Calculated properties

Task: estimate the PBEsol on rescaled r2SCAN geometries result for N at a vacancy trap on the V sublattice of hexagonal vanadium silicide (VSi₂) (P6₂22) (nearest neighbors of N: 4 Si) (remark: not checked against measurements).
Answer: binding energy of interstitial N to the vacancy (positive if they attract, without zero-point energy) 0.79 eV and binding energy of interstitial N to the vacancy (positive if they attract, with zero-point energy from r2SCAN) 0.82 eV